Calculations on tetragonal SrTiO3(001) with SrO termination, initially bare, after uptake of 14.9 HCl/nm² (1.21 nm² cell) with r²SCAN+rVV10 (remark: a lower structure may exist; a rebuilt layer, which a real surface needn't reach) yield a mean q_Bader of added Cl (bound to 3 Sr, at least one of them > 0.6 Å above the Cl) of -0.79 e and an average distance between added Cl and its bonded Sr neighbors (3 in all, at least one more than 0.6 Å above it) of 3.021 Å.
Calculations on a Ga–N defect pair (Ga_Zr–N_O) in baddeleyite (zirconium(IV) oxide) (charge -1, spin 1/2, on the O site with 3 Zr at a mean 2.09 Å, about C1 symmetry) with PBEsol on HSE06 geometries (remark: this charge is never the stable one) yield a total spin population on the Ga atoms of 0.00 electrons, a total spin population on the N atoms of 0.82 electrons, a total spin population on the O atoms of 0.18 electrons and a total spin population on the Zr atoms of 0.00 electrons.
Calculations on substitutional Mo on the Si sublattice at the Σ5 (310)/[001] STGB in fluorite CoSi2 (one solute atom per 0.89 nm²) with RPBE (remark: not checked against measurements; the fracture surfaces are metastable; the host has moments that may be an artifact) yield a solute-induced change in the work of separation per solute atom in the Rice-Wang model, lowest-energy site on either fracture surface (negative = embrittling) of -1.12 eV.
Calculations on a Zn atom (bonded to 4 O and 1 H; to 4 O without the defect; 1.74 Å from the defect) at an O vacancy with one H 2.2 Å away (charge -1; as H on metal; the missing O was bonded to 1 In and 3 Zn; the metals nearest to the vacant site are Zn at 1.6 Å, In at 1.9 Å, Zn at 2.1 Å, Zn at 2.2 Å and Zn at 3.2 Å) in a-InZnO (In:Zn = 1:3) with DFT-r2SCAN (remark: not checked against measurements; a learned potential made the glass; the structure isn't a minimum in HSE06; it may ionize in a larger cell; metals trap two of the electrons, and in HSE06 such forms are almost never as stable as charge +1; without the cell's charged background, about 0.2 eV higher per unit of positive charge; with the core hole its sign may differ) yield a Zn 1s binding energy shift in the initial-state approximation, relative to the Zn mean in the pristine film of 0.29 eV and a defect-induced initial-state shift in the Zn 1s binding energy of the same atom of -0.30 eV.
With r²SCAN on HSE06 geometries, we obtain for an Al–Al defect pair (Al_Y–Al_Y) in cubic yttrium sesquioxide (charge +1, spin 1/2, on the Y site with 6 O at a mean 2.28 Å and the Y site with 6 O at a mean 2.28 Å, about C1 symmetry, nucleus: Y with 6 O at 2.24 to 2.34 Å, 3.83 Å from the atom with the most spin) (remark: a lower, rearranged state exists; the isotropic part lacks core polarization) a ⁸⁹Y isotropic hyperfine coupling constant of 1.28 MHz and an anisotropic ⁸⁹Y hyperfine parameter b (A∥ = a + 2b) of 0.03 MHz.
Calculations on an O atom (bonded to 1 In and 2 Ga; 3.96 Å from the defect) at an O vacancy holding one H (charge -1; as H on metal; the missing O was bonded to 1 In, 1 Ga and 2 Zn; nearest metals Zn at 1.8 Å, Zn at 1.9 Å, Ga at 2.1 Å, In at 2.4 Å and In at 3.4 Å) in amorphous In-Ga-Zn oxide (In:Ga:Zn = 2:3:1) with DFT-r2SCAN (remark: such values missed their lab check; a learned potential made the glass; metals trap two of the electrons, and in HSE06 such forms are almost never as stable as charge +1) yield a NQCC C_Q for ¹⁷O of 5.51 MHz and a η (EFG) of 0.20.
Calculations on the aqueous cleavage of the Si-Ge bond of Si(GeH3)(SiH3)(OH)-GeH3 (a cluster model of SiGe) by OH⁻ (3 further explicit waters, etchant at 1 mol/L, associative path) with ωB97M-V/C-PCM//B3LYP-D4 (remark: this method missed its lab check; ωB97M-V's barriers for Ge and SiGe are far above those from measured etch rates) yield an activation free energy at 25 °C (largest rise from the reactants or any earlier minimum) of 48.8 kJ/mol and a log10 of the reaction rate per bond in 1/s from the Eyring equation at 25 °C with 1 M etchant of 4.2.
With RPBE//r²SCAN+rVV10, we obtain for the ligand transfer F* + Al(CH3)3 → CH3* + AlF(CH3)2, which hands CH3 to a top Al atom (originally bonded to 5 F) on AlF3 (amorphous) (1.39 nm² cell) (remark: r2SCAN+rVV10 missed its lab check on barriers; a higher saddle may lie on the way; a more strongly bound state lies off this path; one site of one small amorphous model) an effective barrier including desorption, defined as the largest rise from any state to a later state of 0.46 eV.
With r²SCAN+rVV10//rev-vdW-DF2, we obtain for the reaction Al(acac)I* → AlI* + acac* on Al-terminated Ni2Al3(10-11) (acac: acetylacetonate) (remark: the same calculation in rev-vdW-DF2 missed its lab check) an activation energy (Ea) relative to the adsorbed reactant state of 1.21 eV.
With LAK on r²SCAN geometries, we obtain for GaAs (F-43m) with Ti on 3.12% of the Ga sites (6.9×10²⁰ cm⁻³) (periodic array of neutral dopants, at the undoped r2SCAN lattice, site symmetry -42m, no spin-orbit coupling) (remark: not checked against measurements; another form is close in energy, and other methods may prefer it; one dopant per cell can't show mixed charge states) a host-band free-carrier count per dopant of 0.00.
With r²SCAN ΔSCF on r²SCAN+rVV10 geometries, we obtain for a Cl atom (in AlCl2; bonded to Al; accepting 2 H bonds from O) of the adsorbed product of the step O-H* + AlCl3 → O-AlCl2* + HCl on amorphous HfO2 with 6.7 OH groups/nm² (coverage 0.84 per nm²) (remark: its lab check passed, but had no case like this; one small patch, and a learned potential made the glass; the product may have lower forms) a Cl 2p3/2 binding energy (referenced to the vacuum level of the adsorbate-free surface, calibrated to one measured line) of 203.62 eV.
With r²SCAN on r²SCAN+rVV10 geometries, we obtain for reacted AlH3(NMe3) (split into C3H11AlN (on Ir and O) and H (on Ir)) on O-covered Ir(111) (0.25 ML, fcc sites, 2×2) (coverage 0.98 per nm²) (remark: other products may be lower) a work function after adsorption of 3.46 eV.